{"formula": "Ca3Hf2O7", "sg": "Cmc21, orthorhombic", "xc": "HSE06", "calculated VBM–CBM gap [eV]": 6.2}